DFT results

Task: estimate the hybrid DFT (HSE06) result for U2RhTl8 (space group P4/mmm).
Answer: net magnetic moment μ 0.50 μ_B/atom

Q: What does DFT-LDA give for HgCoF₂ (space group R-3m) (↑↑↓↓ spin order)?
A: The net magnetic moment μ is 0.00 μ_B/atom.

Q: What does hybrid DFT (HSE06) give for MnLi₂TeO₆ (space group R3) (moments aligned ↑↑↓)?
A: The net magnetic moment μ is 0.10 μ_B/atom.

Q: What does DFT-LDA give for ZrFe₆Ge₄ (space group R-3m) (120° magnetic order)?
A: The net magnetic moment μ is 0.00 μ_B/atom.

Task: estimate the DFT (r2SCAN) result for GaAlZnCu₄Mn (space group P4/mmm) (same cell size and shape as MnCu₄ZnInGa).
Answer: net magnetic moment μ 0.48 μ_B/atom

Task: estimate the DFT (r2SCAN) result for CoFe₃Nb₂ (space group P6₃/mmc).
Answer: net magnetic moment μ 1.07 μ_B/atom

Q: What does DFT (r2SCAN) give for MnCo (space group P3m1)?
A: The net magnetic moment μ is 2.29 μ_B/atom.

Q: What does DFT (r2SCAN) give for Ag₃Pt₄Ir (space group P3m1) (ε_biax = +1.5% in the (0001) plane) (remark: doubtful)?
A: The net magnetic moment μ is 0.27 μ_B/atom.

Task: estimate the hybrid DFT (HSE06) result for Al₃Co₂Mn (space group P4/mmm).
Answer: net magnetic moment μ 0.95 μ_B/atom

Task: estimate the LAK result for FePtCo₄ (space group Pmm2).
Answer: net magnetic moment μ 1.81 μ_B/atom

Task: estimate the DSH result for CaVI4 (space group P2/m).
Answer: net magnetic moment μ 0.50 μ_B/atom

Q: What does SCAN+rVV10 give for Mn2Cl2BrI (space group R3m) (+1% uniaxial strain along [0001])?
A: The net magnetic moment μ is 1.67 μ_B/atom.